Computed values

[RPBE//rev-vdW-DF2] reaction MoCp2Cl2(g) + 6 H2(g) → Mo(s) + 5 C2H4(g) + 2 HCl(g) (remark: this method missed its lab check, putting depositions too far uphill): electronic reaction energy = -0.43 eV, reaction free energy with each gas at 1 bar (200 °C) = -0.82 eV, reaction free energy with each gas at 1 bar (300 °C) = -1.03 eV, reaction free energy with each gas at 1 bar (400 °C) = -1.22 eV